First-principles data

* GaMe3 adsorbed on hydroxylated α-Al2O3(0001), with 15.3 bridging OH per nm², coverage 0.73 per nm², intact: HSE06-D3//r2SCAN+rVV10 (remark: not checked against measurements) energy of adsorption, negative when adsorption is favorable -1.24 eV
* ZnF2/Mo(110): rev-vdW-DF2 (remark: this method missed its lab check on binding energies; an adsorbate has partly split; some starts fell apart, so it may be short-lived) adsorption free energy in the harmonic approximation at 200 °C and 10 Pa -1.59 eV, adsorption free energy in the harmonic approximation at 300 °C and 10 Pa -1.36 eV, adsorption free energy in the harmonic approximation at 400 °C and 10 Pa -1.14 eV
* bare Cu(111), tricarbonyl(trimethylenemethane)ruthenium adsorbed on a full inhibitor layer of iodoethane (bound by EtI → C2H5* + I*; 2.7 per nm²), 1.48 nm² cell: r2SCAN+rVV10 (remark: not checked against measurements) adsorption energy for molecular (undissociated) adsorption, negative if favourable -0.47 eV
* pseudomorphic Rh film on Pt(111): r2SCAN+rVV10 pseudomorphic strain of the layer relative to its own face-centred cubic (111) plane (positive when stretched) 3.6 %
* oxygen vacancy (V_O) in a-Ga2O3, Fermi level at the conduction band minimum, against ½O2: r2SCAN meta-GGA (remark: a learned potential made the glass; not checked against measurements) formation energy standard deviation among defect sites, charge +2 0.75 eV, formation energy standard deviation among defect sites, charge 0 0.37 eV
* second activated complex formed when an aqueous HF2⁻ ion cleaves the vanadium–oxygen bond of the V2O5 model compound VO(OH)2-OVO(OH)2, 3 further explicit waters, etchant at 1 mol/L, a path on which the metal first binds the new group; at this point: V-F forms and H transfer: ωB97M-V/SMD//B3LYP-D4 Wiberg bond index of the V–O bond to the leaving group 0.58, IAO charge on the central V atom 1.46 e, charge of the departing O atom in the intrinsic atomic orbital basis -0.74 e, WBI(V–F, forming) 0.10
* the reaction CH3N(CH3)CH2CH(CH2)O* → CH3N(CH3)CH2CHCH2* + O* on Al-terminated θ-CuAl2(001): harmonic transition-state theory on RPBE//rev-vdW-DF2 log₁₀(k_−1/s⁻¹), reverse step, per site with θ = 1 for each reacting adsorbate, T = 300 °C -1.0
* first transition state in the aqueous cleavage of the Ge-Si bond of GeH-Si at a corner of a ten-atom cage cut from silicon and capped with H, as on a (111) face, with Si elsewhere (a cluster model of SiGe) by F⁻, 3 further explicit waters, etchant at 1 mol/L, direct path with no adduct; at this point: Ge-F forms, Ge-O forms and Ge-Si breaks: B3LYP-D4/C-PCM germanium–silicon separation along the bond to the leaving group 4.222 angstrom, absolute value of the imaginary frequency 58 1/cm
* Rh (space group Fm-3m), In migration by the vacancy mechanism, path: the lowest for long-range travel, on Rh's site, paired with a vacancy of Rh: RPBE (remark: the same calculation in PBEsol missed its lab check) lowest eigenvalue of the saddle-point elastic dipole tensor relative to the orientation-averaged ground state (positive for lattice expansion) -1.6 eV, intermediate principal component of the activation elastic dipole, saddle point minus orientation-averaged ground state (positive if it expands the crystal) 2.6 eV, largest principal value of the saddle-point elastic dipole tensor relative to the orientationally averaged ground-state dipole tensor (positive for lattice expansion) 12.9 eV
* gas-phase dissociative electron attachment e⁻ + SiF2(OtBu) → SiF(OtBu) + F⁻: PBE0-D3(BJ)//ωB97X-D3(BJ) (remark: not checked against measurements) 0 K thermochemical threshold energy 1.32 eV
* a-InGaZnO4 functionalized with OH at 6.9 groups/nm², N atom (bonded to 2 C and Hf) of intact adsorbed Hf(NMe2)4, coverage 0.86 per nm²: HSE06 ΔSCF on r2SCAN+rVV10 geometries (remark: its lab check passed, but had no case like this; one small patch, and a learned potential made the glass; the surface is metastable, as it has a lower form) N 1s XPS peak position on a binding-energy scale zeroed at the adsorbate-free surface's vacuum level and calibrated with one measured line 402.39 eV
* isolated Be⁰–Ga⁰ atom pair, lowest electronic state found, classical scattering by the repulsive part of the potential, by centre-of-mass energy: scalar-relativistic r2SCAN (remark: not checked against measurements) momentum-transport cross section for collisions at 100 eV 1.86 Å², momentum-transport cross section for collisions at 300 eV 0.979 Å², momentum-transport cross section for collisions at 1000 eV 0.410 Å², momentum-transport cross section for collisions at 3000 eV 0.160 Å²
* Ca-doped m-Hf0.5Zr0.5O2 (P21/c), 3.12 cat% Ca, with 1.56% compensating O vacancies, clamped to the polar phase's (111) plane at +1% biaxial strain, in its own lowest orientation, one quasi-random Zr16Hf15CaO63 cell: r2SCAN+rVV10 cell volume divided by the number of cation sites 33.29 Å³, average in-plane stress (positive = tensile, negative = compressive) -5.0 GPa
* amorphous SiO2 with 4.1 OH per nm², MoO2Cl2 adsorbed on a full inhibitor layer of trimethoxy(propyl)silane (bound by Si(nPr)(OMe)3 + H* → SiC5H13O2* + CH4O; 2.8 per nm²), less one molecule per cell,, 1.45 nm² cell, gas at 10 Pa: transition-state theory on optB88-vdW//r2SCAN+rVV10 (remark: not checked against measurements; one patch of a glass that a learned potential made; the slab has a lower form; with estimated vibrations) log10 of the equilibrium fractional coverage by the intact molecule at 400 °C, ignoring reactions -6.5
* diamond-cubic Ge (space group Fd-3m), vacancy of Ge next to a vacancy of Ge, at the measured lattice, charge -1, spin 1/2, about Cs symmetry, nucleus: Ge with 4 Ge at 2.45 to 2.50 Å, 2.5 Å from the atom with the most spin, mean of 2 alike, the lower in isotropic coupling's size of 2 such: DD-PBE0 on HSE06 geometries (remark: this charge is never the stable one; may be spin-contaminated; the isotropic part lacks core polarization) ⁷³Ge isotropic HF parameter a -2.12 MHz, ⁷³Ge anisotropic hf coupling A_aniso (A∥ = A_iso + 2A_aniso) -0.73 MHz
* 5-atom Ru cluster on clean W2N(001) in the tetragonal β-Mo2N structure type, lowest flat-lying form: DFT (PBEsol) (remark: the surface is metastable, as it has a lower form) minimum intra-cluster Ru-Ru bond length 2.70 angstrom, distance to the nearest surface N atom 1.90 angstrom, sum of the Bader charges of the cluster atoms -2.37 e, ms of the cluster (Hirshfeld, net) 0.0 Bohr magnetons, cluster–substrate binding energy excluding the relaxation of the detached cluster (positive = bound) 25.93 eV
* amorphous Si3N4 with 4.3 NH2 and 4.3 NH per nm², reaction N-H* + AlH3(NMe3) → N-AlH2(NMe3)* + H2 (AlH3(NMe3) = trihydrido(trimethylamine)aluminium), 1.16 nm² cell: HSE06-D3(BJ)//r2SCAN+rVV10 (remark: not checked against measurements; its edge-sharing tetrahedra may be unusually reactive; one patch of a glass that a learned potential made; the slab has a lower form) energy change of reaction from isolated reactants to adsorbed products -1.47 eV, reaction energy between isolated reactants and isolated products -1.33 eV, ΔE_rxn (separated reactants → separated products, surface annealed) -1.31 eV, energy required to desorb the gaseous product 0.15 eV
* tungstenite (tungsten disulphide) (space group P6_3/mmc), C_S, 2H polytype, at the measured lattice, charge 0, atom: S with 3 W at 2.39 to 2.41 Å, 4.0 Å from the defect: HSE06 ΔSCF on r2SCAN geometries (remark: such values missed their lab check, which had only other elements) S 2p binding energy shift with respect to the pristine bulk -0.08 eV
* PdSi (palladium monosilicide) (space group Pnma), Pd–Si vacancy pair: r2SCAN meta-GGA (remark: this method missed its lab check on diffusion in compounds; a lower path may exist) activation energy for migration along [100] 0.94 eV, activation energy for diffusion along a (formation + migration), stoichiometric crystal at 300 °C 2.43 eV, migration barrier along b 0.86 eV, activation energy for diffusion along b (formation + migration), stoichiometric crystal at 300 °C 2.35 eV, activation energy for migration along [001] 0.94 eV, activation energy for diffusion along c (formation + migration), stoichiometric crystal at 300 °C 2.43 eV
* the reaction IrF6(g) + 3 HCHO(g) → Ir(s) + 3 CO(g) + 6 HF(g): rev-vdW-DF2 (remark: this method missed its lab check, putting depositions too far uphill) ZPE-uncorrected reaction energy (electronic energies only) -4.75 eV, free energy of reaction, ΔGr, at 200 °C and a partial pressure of 1 bar for each gas -8.25 eV, free energy of reaction, ΔGr, at 300 °C and a partial pressure of 1 bar for each gas -8.95 eV, free energy of reaction, ΔGr, at 400 °C and a partial pressure of 1 bar for each gas -9.65 eV
* O-precovered Ru(0001) (0.25 ML, hcp sites, 2×2), O atom (in ClMoO2; bonded to Mo, and to Ru of the surface; one of 2 alike) of reacted MoO2Cl2 (split into ClMoO2 (on O and Ru) and Cl (on Ru)), coverage 0.99 per nm²: PBEsol ΔSCF on r2SCAN+rVV10 geometries (remark: not checked against measurements; other products may be lower) BE(O 1s) + Φ(adsorbate-free surface) − BE(O 1s, O bonded to Mo in MoO2Cl2 gas) -3.00 eV
* CH4* on the Ni-terminated δ-Ni2Si(100) surface (axes b < a < c): rev-vdW-DF2 (remark: this method missed its lab check on binding energies) adsorption free energy in the harmonic approximation at 200 °C and 10 Pa 0.65 eV, adsorption free energy in the harmonic approximation at 300 °C and 10 Pa 0.83 eV, adsorption free energy in the harmonic approximation at 400 °C and 10 Pa 1.00 eV
* the gas-phase dissociation ReO2(OH) → ReO(OH) + O: ωB97M-V//ωB97X-D3(BJ) (remark: not checked against measurements) BDE(0 K) 6.75 eV
* diffusion of the Mo vacancy in bulk C11b MoSi2: DFT (PBEsol) (remark: not checked against measurements) migration energy 5.62 eV